First-principles data

Q: What does BEEF-vdW give for SrN3F [P21/m]?
A: The average volume per atom is 15.8 Å³ per atom.

Q: What does PBEsol give for Pb3Si5 [I-42m] (remark: without LO-TO splitting)?
A: The maximum zone-center phonon frequency (no LO-TO splitting) is 434 cm^-1.

Q: What does LAK give for Hf2RhAu3 [P4mm] (-1% uniaxial strain along [110])?
A: The DOS near E_F (about ±0.2 eV) is 0.417 states/eV per atom.

Task: estimate the PBEsol result for YScAu2Ge2 [P3m1].
Answer: B_0 109 GPa